Within r2SCAN, Ba₂Au₂SnP in P6̄m2 is found to have a ρλ product along the least favorable axis of 365 ×10⁻¹⁶ Ω m².